{"compound": "gaseous Sn(dmamp)⁻", "system": "triplet, rearranged, anion of: (1-dimethylamino-2-methyl-2-propoxo)tin", "method": "B2GP-PLYP-D3(BJ)//ωB97X-D3(BJ)", "remark": "the singlet is spin-contaminated, so the true gap is probably about twice this", "E(singlet) − E(triplet) [eV]": 0.21}
{"compound": "gaseous TiF2(NMe2)⁻", "system": "triplet, anion of: (dimethylamido)difluorotitanium", "method": "B2GP-PLYP-D3(BJ)//ωB97X-D3(BJ)", "remark": "a ground state's spin is unsure", "E(singlet) − E(triplet) [eV]": 0.05}
{"compound": "gaseous TaEtCl⁻", "system": "triplet, anion of: chloro(ethyl)tantalum", "method": "B2GP-PLYP-D3(BJ)//ωB97X-D3(BJ)", "remark": "the singlet is spin-contaminated, so the true gap is probably about twice this; a ground state's spin is unsure", "E(singlet) − E(triplet) [eV]": 0.10}
{"compound": "gaseous GeN⁺", "system": "triplet, cation of: germanium mononitride", "method": "ωB97M-V//ωB97X-D3(BJ)", "remark": "the singlet is spin-contaminated, so the true gap is probably about twice this", "E(singlet) − E(triplet) [eV]": 0.63}
{"compound": "gaseous V(O)Me", "system": "name: methyloxovanadium", "method": "ωB97M-V//ωB97X-D3(BJ)", "remark": "the singlet is spin-contaminated, so the true gap is probably about twice this", "E(singlet) − E(triplet) [eV]": 0.39}
{"compound": "gaseous MoHF4⁻", "system": "triplet, anion of: tetrafluorohydridomolybdenum", "method": "r2SCAN-D4//ωB97X-D3(BJ)", "remark": "the singlet is spin-contaminated, so the true gap is probably about twice this", "E(singlet) − E(triplet) [eV]": 0.43}
{"compound": "gaseous ZrCl⁻", "system": "triplet, anion of: zirconium monochloride", "method": "B2GP-PLYP-D3(BJ)//ωB97X-D3(BJ)", "remark": "the singlet is spin-contaminated, so the true gap is probably about twice this; spin-contaminated", "E(singlet) − E(triplet) [eV]": 0.30}
{"compound": "gaseous Mo(NtBu)H2", "system": "name: (tert-butylimido)dihydridomolybdenum", "method": "r2SCAN-D4//ωB97X-D3(BJ)", "remark": "the singlet is spin-contaminated, so the true gap is probably about twice this", "E(singlet) − E(triplet) [eV]": 0.26}
{"compound": "gaseous NClBr⁻", "system": "triplet, in loosely held pieces, anion of: bromochloronitrogen", "method": "PBE0-D3(BJ)//ωB97X-D3(BJ)", "E(singlet) − E(triplet) [eV]": 0.44}
{"compound": "gaseous RuMe(CO)⁻", "system": "triplet, anion of: carbonyl(methyl)ruthenium", "method": "r2SCAN-D4//ωB97X-D3(BJ)", "remark": "a ground state's spin is unsure", "E(singlet) − E(triplet) [eV]": 0.03}
{"compound": "gaseous Ni(O2CH)2", "system": "name: bis(formato)nickel", "method": "r2SCAN-D4//ωB97X-D3(BJ)", "remark": "the singlet is spin-contaminated, so the true gap may differ much; a ground state's spin is unsure", "E(singlet) − E(triplet) [eV]": 0.03}
{"compound": "gaseous CrOBr2", "system": "name: dibromooxochromium", "method": "B2GP-PLYP-D3(BJ)//ωB97X-D3(BJ)", "remark": "the singlet is spin-contaminated, so the true gap is probably about twice this; spin-contaminated", "E(singlet) − E(triplet) [eV]": 0.01}
{"compound": "gaseous TiBr3⁻", "system": "triplet, anion of: titanium tribromide", "method": "r2SCAN-D4//ωB97X-D3(BJ)", "remark": "the singlet is spin-contaminated, so the true gap is probably about twice this", "E(singlet) − E(triplet) [eV]": 0.30}
{"compound": "gaseous ReOF2⁻", "system": "triplet, anion of: difluorooxorhenium", "method": "r2SCAN-D4//ωB97X-D3(BJ)", "remark": "a ground state's spin is unsure", "E(singlet) − E(triplet) [eV]": 0.15}
{"compound": "gaseous W(O)H2", "system": "name: dihydridooxotungsten", "method": "PBE0-D3(BJ)//ωB97X-D3(BJ)", "remark": "the singlet is spin-contaminated, so the true gap is probably about twice this", "E(singlet) − E(triplet) [eV]": 0.36}
{"compound": "gaseous NiH(acac)", "system": "name: (acetylacetonato)hydridonickel", "method": "PBE0-D3(BJ)//ωB97X-D3(BJ)", "remark": "the singlet is spin-contaminated, so the true gap may differ much", "E(singlet) − E(triplet) [eV]": 0.35}
{"compound": "gaseous HfH⁻", "system": "triplet, anion of: hafnium monohydride", "method": "PBE0-D3(BJ)//ωB97X-D3(BJ)", "remark": "the singlet is spin-contaminated, so the true gap is probably about twice this", "E(singlet) − E(triplet) [eV]": 0.21}
{"compound": "gaseous CoCp(CO)(NH3)", "system": "name: ammine(carbonyl)(cyclopentadienyl)cobalt", "method": "PBE0-D3(BJ)//ωB97X-D3(BJ)", "remark": "a ground state's spin is unsure", "E(singlet) − E(triplet) [eV]": 0.14}
{"compound": "gaseous Fe(CO)3(CNMe)", "system": "name: tricarbonyl(methyl isocyanide)iron", "method": "r2SCAN-D4//ωB97X-D3(BJ)", "remark": "a ground state's spin is unsure", "E(singlet) − E(triplet) [eV]": 0.21}
{"compound": "gaseous ZrCpH2⁻", "system": "triplet, anion of: (cyclopentadienyl)dihydridozirconium", "method": "r2SCAN-D4//ωB97X-D3(BJ)", "remark": "the singlet is spin-contaminated, so the true gap may differ much", "E(singlet) − E(triplet) [eV]": 0.14}
{"compound": "gaseous Sn(iPr)⁻", "system": "triplet, anion of: isopropyltin", "method": "B2GP-PLYP-D3(BJ)//ωB97X-D3(BJ)", "remark": "the singlet is spin-contaminated, so the true gap is probably about twice this", "E(singlet) − E(triplet) [eV]": 0.22}
{"compound": "gaseous C2F3⁺", "system": "triplet, cation of: trifluorovinyl radical", "method": "PBE0-D3(BJ)//ωB97X-D3(BJ)", "remark": "a ground state's spin is unsure", "E(singlet) − E(triplet) [eV]": 0.34}
{"compound": "gaseous Hf(MeCp)2", "system": "name: bis(methylcyclopentadienyl)hafnium", "method": "ωB97M-V//ωB97X-D3(BJ)", "remark": "the singlet is spin-contaminated, so the true gap is probably about twice this; a ground state's spin is unsure", "E(singlet) − E(triplet) [eV]": 0.02}
{"compound": "gaseous PdCpF", "system": "name: (cyclopentadienyl)fluoropalladium", "method": "ωB97M-V//ωB97X-D3(BJ)", "remark": "a ground state's spin is unsure", "E(singlet) − E(triplet) [eV]": 0.12}